DFT results

2H-WSe2 (P63/mmc), -3% biaxial strain in the (0001) plane, other dimensions held by PBE+D3(BJ) → mean electron effective mass 0.36 electron masses
InAlO3 (C2/m) by optB88-vdW → mean electron effective mass 0.26 electron masses
ZrSiN2O (P21) by DFT-r2SCAN (remark: doubtful) → mean electron effective mass 3.00 electron masses
TaNbO5 (Pmm2), +2% biaxial strain in the (001) plane by DFT-PBE → mean electron effective mass 0.56 electron masses
Nb3N5 (Cmcm), +2.4% uniaxial strain along [100] by DFT-PBE → mean electron effective mass 0.39 electron masses
ZnSiO3 (Imm2), +2% biaxial strain in the (010) plane by GLLB-SC → mean electron effective mass 0.36 electron masses
ferroelectric LiTaO3 (R3c), +1.5% uniaxial strain along [11-20] by PW91 → mean electron effective mass 0.93 electron masses
Ba2CaHf3O9 (Amm2) by DFT-PBE → mean electron effective mass 0.60 electron masses